Computed values

LDA gives CdTe (space group P6₃/mmc) (on the lattice of HgTe) a mean NN distance of 2.792 Å and an average nearest-neighbor distance at the 3-coordinate Cd site of 2.792 Å.
optB88-vdW gives BaAuInAs2 (space group P3m1) a calculated electronic band gap of 0.00 eV.